Calculations on the reaction Ru(tmm)(CO)3 → Ru(tmm)(CO)2* + CO* (Ru(tmm)(CO)3 = tricarbonyl(trimethylenemethane)ruthenium) at a full inhibitor layer of butanethiol (bound by BuSH → C4H9S* + ½ H2; 6.1 per nm²), less one molecule per cell, on bare copper(111) (lateral cell area 1.48 nm², under 10 Pa of gas) with transition-state theory on r2SCAN+rVV10 (remark: not checked against measurements; from a constrained structure, not a true saddle; the inhibitors move aside, over an unknown barrier; the product can fall back, so it assumes a further step that takes 1 s; with estimated vibrations) yield a log10 of the net rate per site in s⁻¹ at 150 °C, for this reaction in the absence of competing ones of -36.9, a log10 of the net rate per site in s⁻¹ at 250 °C, for this reaction in the absence of competing ones of -32.3 and a log10 of the net rate per site in s⁻¹ at 350 °C, for this reaction in the absence of competing ones of -29.2. With transition-state theory on optB88-vdW//r2SCAN+rVV10, we obtain for the reaction Si(nPr)Cl3 → SiC3H7Cl* + Cl* + Cl* (in which further bonds part too; Si(nPr)Cl3 = trichloro(propyl)silane) on bare ruthenium(0001) (lateral cell area 1.01 nm², under 10 Pa of gas) (remark: r2SCAN+rVV10 missed its lab check on sticking probabilities; other bonds change too) a log10 of the net rate per site in s⁻¹ at 150 °C, for this reaction in the absence of competing ones of 3.8, a log10 of the net rate per site in s⁻¹ at 250 °C, for this reaction in the absence of competing ones of 3.0, a log10 of the net rate per site in s⁻¹ at 350 °C, for this reaction in the absence of competing ones of 2.3 and a log10 of the net rate per site in s⁻¹ at 450 °C, for this reaction in the absence of competing ones of 1.9. Calculations on the reaction [C4H11NSi]H* + RuO4 → [C4H11NSi]ORuO2(OH)* at a full inhibitor layer of bis(dimethylamino)dimethylsilane (bound by SiMe2(NMe2)2 + H* → SiC4H12N* + C2H7N; 0.7 per nm²) on methylated amorphous SiO2 with 2.8 × 10¹⁴ Si-CH3/cm² and 1.4 × 10¹⁴ OH/cm² (SiOCH model) (lateral cell area 1.45 nm², under 10 Pa of gas) with transition-state theory on HSE06-D3(BJ)//r2SCAN+rVV10 (remark: not checked against measurements; its electronic state is in doubt; one patch of a glass that a learned potential made; the product can fall back, so it assumes a further step that takes 1 s; the slab may have a lower form; with estimated vibrations) yield a log10 of the net rate per site in s⁻¹ at 150 °C, for this reaction in the absence of competing ones of 4.1, a log10 of the net rate per site in s⁻¹ at 250 °C, for this reaction in the absence of competing ones of 3.8 and a log10 of the net rate per site in s⁻¹ at 350 °C, for this reaction in the absence of competing ones of 3.4. With transition-state theory on r2SCAN+rVV10, we obtain for the reaction HfCp(NMe2)3 → Hf(C5H5)(NMe2)2* + NMe2* (HfCp(NMe2)3 = (cyclopentadienyl)tris(dimethylamido)hafnium) at a full inhibitor layer of butanal (bound by butanal → C4H7O* + ½ H2; 4.0 per nm²) on bare tungsten(110) (lateral cell area 1.48 nm², under 10 Pa of gas) (remark: not checked against measurements; from a constrained structure, not a true saddle; the final products' energy is unknown; the inhibitors move aside, over an unknown barrier; with estimated vibrations) a log10 of the net rate per site in s⁻¹ at 150 °C, for this reaction in the absence of competing ones of -43.0, a log10 of the net rate per site in s⁻¹ at 250 °C, for this reaction in the absence of competing ones of -36.2 and a log10 of the net rate per site in s⁻¹ at 350 °C, for this reaction in the absence of competing ones of -31.5. With transition-state theory on r2SCAN+rVV10, we obtain for the reaction MoO2(acac)2 → MoO(acac)2* + O* (MoO2(acac)2 = bis(acetylacetonato)dioxomolybdenum) at a full inhibitor layer of bis(dimethylamino)dimethylsilane (bound by SiMe2(NMe2)2 → SiC6H17N2* + ½ H2; 2.0 per nm²) on bare Mo(110) (1.54 nm² cell, gas at 10 Pa) (remark: not checked against measurements; from a constrained structure, not a true saddle; the adsorbed precursor is ionized, so this holds only at about one per cell; the inhibitors move aside, over an unknown barrier; the product can fall back, so it assumes a further step that takes 1 s; the rate leaves out the wait in a deeper state, so may be far too fast; the top may be a constrained point on the way into the layer; with estimated vibrations) a log10 of the net rate per site in s⁻¹ at 150 °C, for this reaction in the absence of competing ones of -3.1, a log10 of the net rate per site in s⁻¹ at 250 °C, for this reaction in the absence of competing ones of -3.1 and a log10 of the net rate per site in s⁻¹ at 350 °C, for this reaction in the absence of competing ones of -5.0. Calculations on the reaction O-[C2H6ClSi]* + MoO2Cl2 → O-MoOCl2(O[C2H6ClSi])* at a full inhibitor layer of dichlorodimethylsilane (bound by SiMe2Cl2 + H* → SiC2H6Cl* + HCl; 3.6 per nm²), less one molecule per cell, on amorphous Al2O3 surface bearing 7.2 OH groups per nm² (lateral cell area 1.11 nm², under 10 Pa of gas) with transition-state theory on HSE06-D3(BJ)//r2SCAN+rVV10 (remark: not checked against measurements; one patch of a glass that a learned potential made; the product can fall back, so it assumes a further step that takes 1 s; the slab has a lower form; with estimated vibrations) yield a log10 of the net rate per site in s⁻¹ at 250 °C, for this reaction in the absence of competing ones of -3.8, a log10 of the net rate per site in s⁻¹ at 400 °C, for this reaction in the absence of competing ones of -5.4 and a log10 of the net rate per site in s⁻¹ at 550 °C, for this reaction in the absence of competing ones of -7.0. With transition-state theory on rev-vdW-DF2//r2SCAN+rVV10, we obtain for the reaction O-H* + HfCp(NMe2)3 → O-Hf(C5H5)(NMe2)2* + HNMe2 (HfCp(NMe2)3 = (cyclopentadienyl)tris(dimethylamido)hafnium) at a full inhibitor layer of hexafluoroacetylacetone (enol) (bound by Hhfac + OH* → C5HO2F6* + H2O; 2.5 per nm²) on amorphous HfO2 with 6.7 OH per nm² (1.19 nm² cell, gas at 10 Pa) (remark: not checked against measurements; from a constrained structure, not a true saddle; one patch of a glass that a learned potential made; the final products' energy is unknown; with estimated vibrations) a log10 of the net rate per site in s⁻¹ at 150 °C, for this reaction in the absence of competing ones of -59.2, a log10 of the net rate per site in s⁻¹ at 250 °C, for this reaction in the absence of competing ones of -49.2 and a log10 of the net rate per site in s⁻¹ at 350 °C, for this reaction in the absence of competing ones of -42.5. With transition-state theory on optB88-vdW//r2SCAN+rVV10, we obtain for the reaction [C2H3O2]* + HfCp(OMe)3 → OMe* + [C2H3O2]Hf(C5H5)(OMe)2 (HfCp(OMe)3 = (cyclopentadienyl)trimethoxohafnium) at a full inhibitor layer of acetic acid (bound by AcOH + NH2* → C2H3O2* + NH3; 4.3 per nm²) on amorphous Si3N4 surface with 4.3 NH2 nm⁻² and 4.3 NH nm⁻² (lateral cell area 1.16 nm², under 10 Pa of gas) (remark: not checked against measurements; a higher saddle may lie on the way; from a constrained structure, not a true saddle; its edge-sharing tetrahedra may be unusually reactive; one patch of a glass that a learned potential made; the by-product is still bonded; the slab has a lower form; with estimated vibrations) a log10 of the net rate per site in s⁻¹ at 150 °C, for this reaction in the absence of competing ones of -13.1, a log10 of the net rate per site in s⁻¹ at 250 °C, for this reaction in the absence of competing ones of -11.9 and a log10 of the net rate per site in s⁻¹ at 350 °C, for this reaction in the absence of competing ones of -11.1. Calculations on the reaction MoO2Cl2 → MoO2Cl* + Cl* at a full inhibitor layer of 1,3-dimethylimidazol-2-ylidene (bound by IMe → C5H7N2* + ½ H2; 3.4 per nm²), less one molecule per cell, on clean (100) surface of TiN (lateral cell area 1.78 nm², under 10 Pa of gas) with transition-state theory on optB88-vdW//r2SCAN+rVV10 (remark: not checked against measurements; its electronic state is in doubt; the product can fall back, so it assumes a further step that takes 1 s; with estimated vibrations) yield a log10 of the net rate per site in s⁻¹ at 250 °C, for this reaction in the absence of competing ones of -6.6, a log10 of the net rate per site in s⁻¹ at 400 °C, for this reaction in the absence of competing ones of -4.9 and a log10 of the net rate per site in s⁻¹ at 550 °C, for this reaction in the absence of competing ones of -3.8. Calculations on the reaction O-H* + Ru(tmm)(CO)3 → O-Ru(CO)3(tmm·H)* (Ru(tmm)(CO)3 = tricarbonyl(trimethylenemethane)ruthenium) at a full inhibitor layer of trimethoxy(propyl)silane (bound by Si(nPr)(OMe)3 + H* → SiC5H13O2* + CH4O; 2.0 per nm²) on a-WO3 surface (4.1 OH nm⁻²) representing the native oxide of tungsten (lateral cell area 1.46 nm², under 10 Pa of gas) with transition-state theory on r2SCAN+rVV10 (remark: not checked against measurements; a structure isn't fully relaxed; an upper limit; from a constrained structure, not a true saddle; one patch of a glass that a learned potential made; other bonds change too; the final products' energy is unknown; the true top may be higher; with estimated vibrations) yield a log10 of the net rate per site in s⁻¹ at 150 °C, for this reaction in the absence of competing ones of -10.8, a log10 of the net rate per site in s⁻¹ at 250 °C, for this reaction in the absence of competing ones of -8.8 and a log10 of the net rate per site in s⁻¹ at 350 °C, for this reaction in the absence of competing ones of -7.5.